Task: estimate the r²SCAN + Landauer transport result for the Mn_Si substitutional defect at the (111) twin boundary of MnP-type NiSi (0.88 solute atoms per nm²) (remark: this method missed its lab check on pure metals' clean boundaries; the solute hardly binds there; the solute's site lies off the boundary plane; what a magnetic solute adds depends strongly on the functional; may not be converged).
Answer: spin-up resistance-area product 3.18 fΩ m² and spin-down RA product 3.17 fΩ m²

Q: What does HISS give for Bi on La's site in hexagonal La2O3 (P-3m1) (net spin 1 μB at charge -1 and 0 μB at charge -2) (remark: one charge is never the lowest (negative U); the same atoms are lower as another defect; such values missed their lab check)?
A: The vertical photoluminescence energy for electron capture at charge -1 is 0.35 eV and the vertical photoionization energy for electron emission from charge state -2 is 2.84 eV.

Task: estimate the GGA-PBEsol result for the band of the Si-Cl stretch of Cl bonded to Si (one mode per cell) at the reacting site after the step BCl3(g) → BCl2* + Cl* (at the two atoms of one dimer (bare Si and bare Si)) on Si(001)-(2×1) slab with the remaining surface sites passivated by hydrogen (2.4 nm² cell) (remark: the product may have lower forms).
Answer: harmonic frequency 515 1/cm

Task: estimate the BEEF-vdW on rev-vdW-DF2 geometries result for an ordered monolayer of the thiol C18H38S (R-SH → RS* + ½ H2, R = octadecyl) on adsorbate-free θ-phase TaN(0001) with Ta as the top layer (5.38 molecules per nm², 2 per cell) (remark: this kind of calculation missed its lab check; such changes were mostly too negative).
Answer: coating-induced work function change -2.47 eV

Q: What does r²SCAN give for an O atom (neighbours Zn at 1.91 Å (which has 4 O), Zn at 1.91 Å (4 O), In at 2.11 Å (5 O); 3.05 Å from the defect) at interstitial H (charge -1; as H on metal; nearest metals Zn at 1.6 Å, Zn at 1.7 Å, In at 3.3 Å, Zn at 3.5 Å and In at 3.6 Å) in amorphous In-Zn-O with In:Zn = 1:1 (remark: such values missed their lab check; a learned potential made the glass; usually not the lowest form at this charge)?
A: The nuclear quadrupole coupling constant C_Q of ¹⁷O is 4.57 MHz and the EFG asymmetry parameter η is 0.48.

Q: What does r²SCAN give for a Ga atom (bonded to 5 O at 1.87 to 1.99 Å) in amorphous phase of In-Ga-Zn-O with 3:2:1 cation stoichiometry (defect-free, quenched sample 8) (remark: such values missed their lab check; a learned potential made the glass)?
A: The gallium-71 quadrupolar coupling C_Q is -13.9 MHz and the EFG asymmetry parameter η is 0.15.

Q: What does HSE give for an O vacancy with added H near the interface of amorphous Al2O3 on β-Ga2O3(-201) (3.3 Å into the β-Ga2O3 from interface 1) (remark: one site in one model; the passivant doesn't stay bonded at the defect; this method missed its lab check)?
A: The Fermi contact coupling of 69Ga at the atom carrying the most spin, charge state +2 is 2903.5 MHz.

Task: estimate the r²SCAN+rVV10 result for a surface O atom (bonded to 3 Hf; 3.8 Å below the adsorbate-free surface's top heavy atom) beside reacted Al(NMe2)3 (turned into C6H19AlN3 (with H from the slab, on Hf and O)) on non-crystalline HfO2 carrying 6.7 OH per nm² of surface (coverage 0.84 per nm²) (remark: one small patch, and a learned potential made the glass; other products may be lower).
Answer: shortest O–Hf bond length 1.97 Å and maximum O–Hf bond length 2.23 Å

Q: What does PBEsol ΔSCF on r²SCAN+rVV10 geometries give for an O atom (in C3H6O; bonded to C, and to Ti of the surface; accepting an H bond from O) of reacted acetone (turned into C3H7O2 (with OH from the slab, on Ti)) on hydroxylated anatase TiO2(001) surface (4.7 terminal OH/nm²) (coverage 0.78 per nm²) (remark: not checked against measurements; the real surface's full reconstruction is left out; other products may be lower)?
A: The core-level O 1s binding-energy shift (relative to O bonded to C in gaseous acetone) is -1.03 eV.

Q: What does HSE06 + one-dimensional multiphonon theory give for Sb replacing Al (SbAl) in rhombohedral perovskite AlLaO3 (net spin 0 μB at charge +2 and 1 μB at charge +1) (remark: one charge is never the lowest (negative U); from an extrapolated curve; other routes probably dominate; such values missed their lab check badly, and real capture can be far faster)?
A: The σn (direct multiphonon, 300 K, q = +2) is 4.9e-20 cm², the σn (direct multiphonon, 150 K, q = +2) is 3.2e-20 cm², the σn (direct multiphonon, 450 K, q = +2) is 1e-19 cm², the direct multiphonon electron capture coefficient at 300 K for the defect in charge state +2 is 7.6e-13 cm³/s and the thermal activation energy of σn near 300 K, electron capture at q = +2 is 0.04 eV.

Q: What does PBEsol on HSE06 geometries give for Li on Ga's site next to Sn on Ga's site in wurtzite GaN (P63mc) (charge 0, spin 1/2, about C1 symmetry, nucleus: N with 4 Ga at 1.95 Å, 2.99 Å from the atom with the most spin)?
A: The isotropic hyperfine parameter A_iso of ¹⁴N is 2.72 MHz, the ¹⁴N anisotropic hyperfine constant b (A∥ = a + 2b) is 2.94 MHz, the ¹⁴N nuclear quadrupole coupling constant is 0.21 MHz and the site spin magnetisation (Voronoi-cell integration) is 0.055 electrons.

Q: What does r²SCAN ΔSCF on r²SCAN+rVV10 geometries give for a C atom (in a molecule with no bond to the surface; bonded to 2 H and 2 C; one of 2 alike) of intact adsorbed BuOH on α-cristobalite SiO2(101) surface with 4.9 single silanol groups per nm² (coverage 0.61 per nm²) (remark: not checked against measurements)?
A: The core-level C 1s binding-energy shift (relative to C bonded to 2 H and 2 C in gaseous BuOH, a mean over 2 such atoms) is -0.17 eV, the initial-state part of the C 1s shift (relative to C bonded to 2 H and 2 C in gaseous BuOH, a mean over 2 such atoms) is 0.54 eV and the final-state (screening) part of the C 1s shift (relative to C bonded to 2 H and 2 C in gaseous BuOH, a mean over 2 such atoms) is -0.71 eV.

Q: What does HISS + transition-state theory with r²SCAN prefactors give for interstitial H in amorphous In-Ga-Zn oxide (In:Ga:Zn = 2:1:1) (171-atom sample no. 5) (remark: a learned potential made the glass; the activation energy is too high, to judge by measurements)?
A: The base-10 logarithm of the defect diffusivity in cm²/s at 100 °C in the +1 charge state is -23.2.

Task: estimate the LAK on r²SCAN geometries result for an O atom (bonded to 1 Ga and 2 Zn; 3.36 Å from the defect) at an O vacancy holding one H (charge -1; as H on metal; the missing O was bonded to 1 Ga and 3 Zn; nearest metals Zn at 1.9 Å, Zn at 2.0 Å, Ga at 2.1 Å, Zn at 2.7 Å and Ga at 2.8 Å) in amorphous phase of In-Ga-Zn-O with 1:3:6 cation stoichiometry (remark: such values missed their lab check; a learned potential made the glass; metals trap two of the electrons, and in HSE06 such forms are almost never as stable as charge +1).
Answer: nuclear quadrupole coupling constant C_Q of ¹⁷O 4.59 MHz

Q: What does GGA-PBEsol give for Ba4Ti3O10 (Ruddlesden-Popper) (stress-free, space group Fmm2, the ideal Ruddlesden-Popper cell's axes a ≤ b, single domain at 0 K and fixed strain) (remark: the same calculation in r2SCAN+rVV10 missed its lab check; functionals disagree over twofold along one direction; the cell is polar, so this may be a frozen ferroelectric's response)?
A: The static κ along the a axis is 58.8, the static dielectric tensor component εbb is 58.8 and the static permittivity parallel to the c axis is 39.1.

Task: estimate the HSE06 on r²SCAN geometries result for an O atom (bonded to 1 In and 2 Ga; 3.19 Å from the defect) at an O vacancy (charge 0; the missing O was bonded to 2 Ga; nearest metals Ga at 1.6 Å, Ga at 1.7 Å, Ga at 2.6 Å, In at 3.3 Å and In at 3.5 Å) in amorphous In-Ga-O with In:Ga = 1:2 (remark: such values missed their lab check; a learned potential made the glass).
Answer: nuclear quadrupole coupling constant C_Q of ¹⁷O 5.25 MHz

Q: What does r²SCAN give for B on Ge's site next to a vacancy of Si in zinc-blende SiGe (F-43m) (an ordered alloy, charge +1, C3v symmetry)?
A: The ⟨d(B–Si)⟩ (defect B, 3 neighbors, 64-site cell, 1 k-point) is 2.035 Å and the net μ_spin is 0 μB.

Q: What does binary-encounter-Bethe (BEB) theory on Hartree-Fock orbitals with an ωB97M-V threshold give for gaseous Ga(O2CH) (name: (formato)gallium) (remark: this method missed its lab check)?
A: The total electron-impact ionization cross section at the peak is 7.36 Å².

Task: estimate the ωB97M-V/SMD//B3LYP-D4 result for the OH⁻-induced splitting of the Si–N bond of the water-solvated silicon nitride cluster Si(OH)3-NHSiH3 (1 further explicit water, etchant at 1 mol/L, associative path) (remark: this method missed its lab check; in ωB97M-V/SMD it lies below a neighboring minimum, so is no barrier from that side; with so few waters the separated reactants lie too high, so the etchant seems too reactive).
Answer: relative Gibbs energy of TS3 (Si-N scission and H transfer, 25 °C, separated reactants = 0) 16.7 kJ mol⁻¹

Task: estimate the LAK on r²SCAN geometries result for an O atom (bonded to 3 Ga; 2.56 Å from the defect) (the lower in coupling of 2 such) at an O vacancy holding one H (charge +1; as H on metal; the missing O was bonded to 3 Ga; nearest metals Ga at 1.7 Å, Ga at 2.1 Å, Ga at 2.3 Å, Ga at 3.3 Å and Ga at 3.3 Å) in amorphous Ga2O3 (remark: such values missed their lab check; a learned potential made the glass).
Answer: nuclear quadrupole coupling constant C_Q of ¹⁷O 4.90 MHz

Task: estimate the rev-vdW-DF2 with HSE06 band edges result for As at an interstitial site (As_i) in galena (PbS) (Fm-3m, no. 225) (with the pure elements as reservoirs) (remark: a lower state may be missing; not checked against measurements).
Answer: E_form (EF at midgap) 2.69 eV and q minimizing the formation energy E_f(q) at EF = Eg/2 above the VBM 1 e

Q: What does r²SCAN-D4/SMD//B3LYP-D4 give for aqueous Al-N scission with H3PO4 as the etching species (AlCl2(H2O)-NH2 cluster for AlN) (3 further explicit waters, etchant at 1 mol/L, a path on which the metal first binds the new group) (remark: this method missed its lab check; the metal has fewer neighbors than in many solids, so may react far more easily than its film; the metal may hold too few waters; ωB97M-V's barriers on metals are below measured ones)?
A: The Gibbs free energy of activation ΔG‡ at 25 °C for the greatest climb from the reactants or any previously reached minimum is 63.5 kJ mol⁻¹ and the log10 of the Eyring rate constant per bond (s⁻¹) at 25 °C and 1 M etchant is 1.7.

Task: estimate the r²SCAN-D4/SMD//B3LYP-D4 with no outer waters and a literature proton hydration energy result for the reduction half-reaction [Sn(C6H6O7)(OH)2(H2O)2] + 2 e⁻ ⇌ [Sn(C6H4O7)(H2O)]²⁻ + 3 H2O in aqueous solution (ligand, in any protonation state: citrate) (remark: the same calculation in ωB97M-V/SMD missed its lab check; the method's mean absolute error on like measurements is 0.26 V).
Answer: standard reduction potential vs. SHE 0.01 V

Q: What does DD-r²SCAN give for vanadium replacing Ge in rutile GeO2 (P4_2/mnm, no. 136) (net spin 0 μB at charge +1 and 1 μB at charge 0) (remark: such values missed their lab check)?
A: The PL band width W(0 K) for electron capture by the +1 state is 0.63 eV.

Task: estimate the r²SCAN on r²SCAN+rVV10 geometries result for reacted EtSH (split into C2H5S (on Al) and H (on O)) on clean α-Al2O3(1-102) (coverage 0.82 per nm²) (remark: other products may be lower).
Answer: change in the vacuum energy level from the adsorbate-free to the adsorbate-covered surface 0.00 eV

Task: estimate the RPBE result for an O vacancy near the interface of monoclinic HfO2(001) on amorphous SiO2 (6.0 Å into the amorphous SiO2 from interface 1, total charge 0, reaction: Si-Si + HF → Si-F + H-Si) (remark: one path at one site in one model; not checked against measurements).
Answer: forward activation energy 1.79 eV, Ea,rev 2.58 eV and reaction energy (negative = exothermic) -0.79 eV

Q: What does HSE give for Tc replacing Zr (TcZr) in monoclinic O2Zr (P2_1/c, no. 14) (charge +1, spin 1, about C1 symmetry, nucleus: Zr with 7 O at 2.04 to 2.28 Å, 3.43 Å from the atom with the most spin)?
A: The site spin magnetisation (Voronoi-cell integration) is 0.004 electrons, the PAW-sphere s spin population of the atom is 0.002 electrons, the PAW-sphere p spin population of the atom is 0.001 electrons and the atomic d spin population ρd (PAW sphere) is 0.002 electrons.

Q: What does r²SCAN give for a Ga atom (bonded to 4 O; 3.47 Å from the defect) at interstitial H (charge +1; as a hydroxyl; nearest metals In at 2.5 Å, In at 2.7 Å, In at 2.9 Å, In at 3.2 Å and In at 3.3 Å) in amorphous In-Ga-O with In:Ga = 3:1 (remark: such values missed their lab check; a learned potential made the glass)?
A: The gallium-71 quadrupolar coupling C_Q is -9.8 MHz and the EFG asymmetry parameter η is 0.48.

Q: What does rev-vdW-DF2 give for CH2C(CH2)NCHC/NiSi2(111) (Si-terminated, Si precoverage 15.6 nm⁻²) (1.15 nm² cell) (remark: the surface itself rearranges)?
A: The adsorbate net charge from Bader charge analysis is -2.65 e, the change in work function due to adsorption is -0.43 eV and the highest-frequency harmonic mode of the adsorbate is 3044 1/cm.

Q: What does r²SCAN give for a C–H defect pair (C_N–H_i) in cubic BN (F-43m, no. 216) (charge 0, Cs symmetry, atom: the defect's H, with 1 C and 2 B as neighbours)?
A: The on-site force constant along the stiffest axis (all other atoms fixed) is 36.0 eV/Å², the intermediate principal value of the onsite force-constant tensor Φii (all other atoms clamped) is 9.72 eV/Å², the smallest eigenvalue of the on-site force-constant matrix with all other atoms held fixed is 0.80 eV/Å² and the decrease in harmonic zero-point energy on replacing hydrogen with deuterium is 89 meV.

Task: estimate the RPBE//rev-vdW-DF2 result for Ti(CH3)Cl3* → Ti(CH3)Cl2* + Cl* on H-precovered, Al-terminated Al3Ti(110) (17.1 H/nm²) (1.4 nm² cell) (remark: the search may have missed a lower arrangement of the layer).
Answer: reaction barrier measured from the adsorbed reactant 0.26 eV

Q: What does r²SCAN+rVV10 give for the etch step (*N)SiF3 + HF(g) + H2O(g) → *NH + H2O(g) + SiF4(g) (HF breaking the last Si-N back bond, with H2O as the proton's relay; once the site has reacted with 2 HF) on β-Si3N4(0001) with 6.0 OH and 6.0 NH per nm² (1.50 nm² cell) (remark: this method missed its lab check on barriers; the adsorbed state has already changed a bond; the reference surface relaxed to a lower form; the surface is metastable, as it has a lower form)?
A: The energy barrier from the adsorbed reactants to the transition state is 1.32 eV.